Computed values

[ωB97M-V/SMD//B3LYP-D4] aqueous Ge(OH)₃-OGe(OH)₃ + Cl⁻ reaction (Ge–O cleavage, GeO₂ cluster model), extra explicit waters: 3, etchant: 1 M, mechanism: associative (remark: this method missed its lab check; the change with temperature is unreliable): largest free energy barrier at 80 °C measured from the reactants or any preceding minimum = 82.2 kJ/mol, decadic logarithm of the Eyring–Polanyi rate per bond in s⁻¹ at 80 °C with etchant at 1 mol dm⁻³ = 0.7
[ωB97M-V/SMD//B3LYP-D4] H₃O⁺-assisted Si–O bond scission by aqueous HF in the Si(OH)₃–OB(OH)₂ cluster model of borosilicate glass, 1 M pre-complexed etchant, +3 explicit H2O, associative route (remark: this method missed its lab check; the change with temperature is unreliable): largest free energy barrier at 80 °C measured from the reactants or any preceding minimum = 67.6 kJ/mol, log10 of the Eyring rate constant per bond (s⁻¹) at 80 °C and 1 M preassociated etchant = 2.9
[ωB97M-V/SMD//B3LYP-D4] Ge–Si bond oxidation in Ge(SiH₃)(OH)₂-SiH₃ (SiGe cluster model) by aqueous H₂O₂, no further explicit waters, etchant at 1 mol/L, one-step oxidation (remark: this method missed its lab check; the change with temperature is unreliable; B3LYP-D4 and ωB97M-V disagree, so the saddle may be misplaced; a lower path may exist; probably too high, as this functional overestimates saddles with a long O-O bond; ωB97M-V's barriers for Ge and SiGe are far above those from measured etch rates): largest free energy barrier at 80 °C measured from the reactants or any preceding minimum = 166.7 kJ/mol, decadic logarithm of the Eyring–Polanyi rate per bond in s⁻¹ at 80 °C with etchant at 1 mol dm⁻³ = -11.8
[ωB97M-V/SMD//B3LYP-D4] the aqueous cleavage of the Si-Cl bond of Si(SiH3)3-Cl (a cluster model of silicon after a halogen's etch) by OH⁻, 3 further explicit waters, etchant at 1 mol/L, direct path with no adduct (remark: this method missed its lab check; the change with temperature is unreliable; rough, as its top isn't a saddle): largest free energy barrier at 80 °C measured from the reactants or any preceding minimum = 50.8 kJ/mol, decadic logarithm of the Eyring–Polanyi rate per bond in s⁻¹ at 80 °C with etchant at 1 mol dm⁻³ = 5.4
[ωB97M-V/SMD//B3LYP-D4] aqueous oxidation of the Si-Si bond of Si(OH)3-SiH2BH3⁻ (a cluster model of boron-doped silicon) by H2O2, stepwise oxidation mechanism, 3 additional explicit waters, etchant concentration 1 mol/L (remark: this method missed its lab check; the change with temperature is unreliable; a lower path may exist): largest free energy barrier at 80 °C measured from the reactants or any preceding minimum = 137.6 kJ/mol, decadic logarithm of the Eyring–Polanyi rate per bond in s⁻¹ at 80 °C with etchant at 1 mol dm⁻³ = -7.5
[ωB97M-V/SMD//B3LYP-D4] the aqueous cleavage of the Si-O bond of Si(OH)3-OH by F⁻, 3 further explicit waters, etchant at 1 mol/L, associative path (remark: this method missed its lab check; the change with temperature is unreliable): largest free energy barrier at 80 °C measured from the reactants or any preceding minimum = 88.1 kJ/mol, decadic logarithm of the Eyring–Polanyi rate per bond in s⁻¹ at 80 °C with etchant at 1 mol dm⁻³ = -0.2
[ωB97M-V/SMD//B3LYP-D4] cleavage of the Si–C bond in Si(CH₂SiH₃)₂F-CH₂SiH₃ (model cluster for SiC or SiCO) by aqueous F⁻, extra explicit waters: 3, etchant: 1 M, mechanism: associative (remark: this method missed its lab check; the change with temperature is unreliable): largest free energy barrier at 80 °C measured from the reactants or any preceding minimum = 168.8 kJ/mol, decadic logarithm of the Eyring–Polanyi rate per bond in s⁻¹ at 80 °C with etchant at 1 mol dm⁻³ = -12.1
[ωB97M-V/SMD//B3LYP-D4] the aqueous cleavage of the Si-Si bond of Si(GeH3)(SiH3)(OH)-SiH3 (a cluster model of SiGe) by water, 3 further explicit waters, in pure water, direct path with no adduct (remark: this method missed its lab check; the change with temperature is unreliable): largest free energy barrier at 80 °C measured from the reactants or any preceding minimum = 117.3 kJ/mol, log10 of the pseudo-first-order Eyring rate constant per bond in s⁻¹ at 80 °C in pure water = -4.5, largest free energy barrier at 160 °C measured from the reactants or any preceding minimum = 131.1 kJ/mol, log10 of the pseudo-first-order Eyring rate constant per bond in s⁻¹ at 160 °C in pure water = -2.9
[ωB97M-V/SMD//B3LYP-D4] cleavage of the Ge–Si bond by aqueous HF₂⁻ in the Ge(SiH₃)₂F-SiH₃ cluster model of SiGe, microsolvated by 3 additional H2O, c(etchant) = 1 mol/L, direct path without an adduct (remark: this method missed its lab check; the change with temperature is unreliable; ωB97M-V's barriers for Ge and SiGe are far above those from measured etch rates): largest free energy barrier at 80 °C measured from the reactants or any preceding minimum = 152.1 kJ/mol, decadic logarithm of the Eyring–Polanyi rate per bond in s⁻¹ at 80 °C with etchant at 1 mol dm⁻³ = -9.6
[ωB97M-V/SMD//B3LYP-D4] aqueous cleavage of the Si-O bond of SiF3-OSi(CH3)3 (a cluster model of a silylated oxide or low-k film) by F⁻, extra explicit waters: 3, etchant: 1 M, mechanism: associative (remark: this method missed its lab check; the change with temperature is unreliable): largest free energy barrier at 80 °C measured from the reactants or any preceding minimum = 50.3 kJ/mol, decadic logarithm of the Eyring–Polanyi rate per bond in s⁻¹ at 80 °C with etchant at 1 mol dm⁻³ = 5.4
[ωB97M-V/SMD//B3LYP-D4] splitting of the Si–Br bond in Si(SiH₃)₃–Br (a cluster mimicking Si after halogen-based etching) on reaction with HF under aqueous conditions, extra explicit waters: 3, etchant: 1 M, mechanism: associative (remark: this method missed its lab check; the change with temperature is unreliable; rough, as its top isn't a saddle): largest free energy barrier at 80 °C measured from the reactants or any preceding minimum = 46.3 kJ/mol, decadic logarithm of the Eyring–Polanyi rate per bond in s⁻¹ at 80 °C with etchant at 1 mol dm⁻³ = 6.0
[ωB97M-V/SMD//B3LYP-D4] Si(OH)₃-NHSiF₃ + H₃PO₄ reaction in water (Si–N bond breaking, silicon nitride cluster model), extra explicit waters: 3, etchant: 1 M, mechanism: associative (remark: this method missed its lab check; the change with temperature is unreliable; ωB97M-V's Si-N barriers are far below those from measured etch rates): largest free energy barrier at 80 °C measured from the reactants or any preceding minimum = 82.3 kJ/mol, decadic logarithm of the Eyring–Polanyi rate per bond in s⁻¹ at 80 °C with etchant at 1 mol dm⁻³ = 0.7, largest free energy barrier at 160 °C measured from the reactants or any preceding minimum = 100.6 kJ/mol, decadic logarithm of the Eyring–Polanyi rate per bond in s⁻¹ at 160 °C with etchant at 1 mol dm⁻³ = 0.8
[ωB97M-V/SMD//B3LYP-D4] aqueous cleavage of the Si-O bond of SiF-O at a corner of the cage Si4O6, whose other corners bear H (a cluster model of SiO2) by HF, extra explicit waters: 3, etchant: 1 M, mechanism: associative (remark: this method missed its lab check; the change with temperature is unreliable): largest free energy barrier at 80 °C measured from the reactants or any preceding minimum = 47.0 kJ/mol, decadic logarithm of the Eyring–Polanyi rate per bond in s⁻¹ at 80 °C with etchant at 1 mol dm⁻³ = 5.9
[ωB97M-V/SMD//B3LYP-D4] the aqueous cleavage of the Ti-O bond of Ti(OH)3-OTi(OH)3 (a cluster model of TiO2) by H2O2 (keeping its O-O bond), 3 further explicit waters, etchant at 1 mol/L, a path on which the metal first binds the new group (remark: this method missed its lab check; the change with temperature is unreliable; the metal has fewer neighbors than in many solids, so may react far more easily than its film; the metal may hold too few waters; ωB97M-V's barriers on metals are below measured ones; forms with a further bridge, which can be much lower, were left out): largest free energy barrier at 80 °C measured from the reactants or any preceding minimum = 74.7 kJ/mol, decadic logarithm of the Eyring–Polanyi rate per bond in s⁻¹ at 80 °C with etchant at 1 mol dm⁻³ = 1.8
[ωB97M-V/SMD//B3LYP-D4] SiF₃-H + CH3CO3H reaction (Si–H oxidation, aqueous), stepwise oxidation mechanism, 3 additional explicit waters, etchant concentration 1 mol/L (remark: this method missed its lab check; the change with temperature is unreliable; B3LYP-D4 and ωB97M-V disagree, so the saddle may be misplaced; probably too high, as this functional overestimates saddles with a long O-O bond): largest free energy barrier at 80 °C measured from the reactants or any preceding minimum = 84.3 kJ/mol, decadic logarithm of the Eyring–Polanyi rate per bond in s⁻¹ at 80 °C with etchant at 1 mol dm⁻³ = 0.4
[ωB97M-V/SMD//B3LYP-D4] the aqueous cleavage of the Si-N bond of Si(OH)3-N(SiH3)2 (a cluster model of silicon nitride) by HF with H3O⁺, 3 further explicit waters, etchant at 1 mol/L, its parts already together, associative path (remark: this method missed its lab check; the change with temperature is unreliable; ωB97M-V's Si-N barriers are far below those from measured etch rates): largest free energy barrier at 80 °C measured from the reactants or any preceding minimum = 64.0 kJ/mol, log10 of the Eyring rate constant per bond (s⁻¹) at 80 °C and 1 M preassociated etchant = 3.4
[ωB97M-V/SMD//B3LYP-D4] aqueous cleavage of the Si-N bond of Si(NHSiH3)2F-NHSiH3 (a cluster model of silicon nitride) by water (helped by NH4⁺), extra explicit waters: 3, etchant: 1 M, mechanism: associative (remark: this method missed its lab check; the change with temperature is unreliable; ωB97M-V's Si-N barriers are far below those from measured etch rates): largest free energy barrier at 80 °C measured from the reactants or any preceding minimum = 81.5 kJ/mol, decadic logarithm of the Eyring–Polanyi rate per bond in s⁻¹ at 80 °C with etchant at 1 mol dm⁻³ = 0.8
[ωB97M-V/SMD//B3LYP-D4] the aqueous cleavage of the Ge-Cl bond of Ge(OH)3-Cl by F⁻, 3 further explicit waters, etchant at 1 mol/L, associative path (remark: this method missed its lab check; the change with temperature is unreliable): largest free energy barrier at 80 °C measured from the reactants or any preceding minimum = 33.5 kJ/mol, decadic logarithm of the Eyring–Polanyi rate per bond in s⁻¹ at 80 °C with etchant at 1 mol dm⁻³ = 7.9
[ωB97M-V/SMD//B3LYP-D4] hydrolysis of the Ge–O bond of GeF₃-OSiH₃ (a cluster model of SiGe oxide) in aqueous solution, neat H₂O, associative path, 3 added explicit H₂O (remark: this method missed its lab check; the change with temperature is unreliable): largest free energy barrier at 80 °C measured from the reactants or any preceding minimum = 48.1 kJ/mol, log10 of the pseudo-first-order Eyring rate constant per bond in s⁻¹ at 80 °C in pure water = 5.8, largest free energy barrier at 160 °C measured from the reactants or any preceding minimum = 48.7 kJ/mol, log10 of the pseudo-first-order Eyring rate constant per bond in s⁻¹ at 160 °C in pure water = 7.1
[ωB97M-V/SMD//B3LYP-D4] water-induced Si–O bond scission in aqueous Si(OH)₃-OSiH₃ (a molecular model of SiO₂), neat H₂O, associative path, 6 added explicit H₂O (remark: this method missed its lab check; the change with temperature is unreliable): largest free energy barrier at 80 °C measured from the reactants or any preceding minimum = 90.2 kJ/mol, log10 of the pseudo-first-order Eyring rate constant per bond in s⁻¹ at 80 °C in pure water = -0.5, largest free energy barrier at 160 °C measured from the reactants or any preceding minimum = 108.1 kJ/mol, log10 of the pseudo-first-order Eyring rate constant per bond in s⁻¹ at 160 °C in pure water = -0.1
[ωB97M-V/SMD//B3LYP-D4] aqueous cleavage of the Si-N bond of Si(NHSiH3)3-NH2 (a cluster model of silicon nitride) by NH2OH (by its O), extra explicit waters: 3, etchant: 1 M, mechanism: associative (remark: this method missed its lab check; the change with temperature is unreliable; ωB97M-V's Si-N barriers are far below those from measured etch rates): largest free energy barrier at 80 °C measured from the reactants or any preceding minimum = 83.4 kJ/mol, decadic logarithm of the Eyring–Polanyi rate per bond in s⁻¹ at 80 °C with etchant at 1 mol dm⁻³ = 0.5
[ωB97M-V/SMD//B3LYP-D4] aqueous cleavage of the Si-O bond of Si(OSi(OH)3)2(OH)-OSi(OH)3 (a cluster model of SiO2) by water, neat H₂O, associative path, 3 added explicit H₂O (remark: this method missed its lab check; the change with temperature is unreliable): largest free energy barrier at 80 °C measured from the reactants or any preceding minimum = 91.6 kJ/mol, log10 of the pseudo-first-order Eyring rate constant per bond in s⁻¹ at 80 °C in pure water = -0.7, largest free energy barrier at 160 °C measured from the reactants or any preceding minimum = 108.9 kJ/mol, log10 of the pseudo-first-order Eyring rate constant per bond in s⁻¹ at 160 °C in pure water = -0.2
[ωB97M-V/SMD//B3LYP-D4] HF attack on Si(OH)F₂-CH₂SiH₃ (a cluster representing SiC or SiCO) in water leading to Si–C cleavage, extra explicit waters: 3, etchant: 1 M, mechanism: associative (remark: this method missed its lab check; the change with temperature is unreliable): largest free energy barrier at 80 °C measured from the reactants or any preceding minimum = 156.1 kJ/mol, decadic logarithm of the Eyring–Polanyi rate per bond in s⁻¹ at 80 °C with etchant at 1 mol dm⁻³ = -10.2
[ωB97M-V/SMD//B3LYP-D4] aqueous hydrolysis of the silicon model compound Si(SiH₃)(OH)F-SiH₃ at the Si-Si bond, neat H₂O, associative path, 3 added explicit H₂O (remark: this method missed its lab check; the change with temperature is unreliable): largest free energy barrier at 80 °C measured from the reactants or any preceding minimum = 89.7 kJ/mol, log10 of the pseudo-first-order Eyring rate constant per bond in s⁻¹ at 80 °C in pure water = -0.4, largest free energy barrier at 160 °C measured from the reactants or any preceding minimum = 103.4 kJ/mol, log10 of the pseudo-first-order Eyring rate constant per bond in s⁻¹ at 160 °C in pure water = 0.5